Simulation summary

1. SiO2 on the polar faces of GaN, N atom (bonded to 4 Ga at 1.93 to 1.97 Å; 3.9 Å from the defect's centre; 1.4 Å into the GaN from the interface at the Ga face (0001) of GaN) at an O vacancy with added 2 F (charge 0; 0.9 Å into the amorphous SiO2 from the interface at the Ga face (0001) of GaN) in a stack: PBEsol ΔSCF on HSE06 geometries (remark: atoms' shifts narrowly missed their lab check; one small model of the interface) N 1s BE shift vs. the same atom without the defect -0.27 eV, N 1s chemical shift due to initial-state effects, relative to the same atom in the defect-free system -0.45 eV, core-hole screening contribution to the N 1s shift with respect to the same atom in the absence of the defect 0.18 eV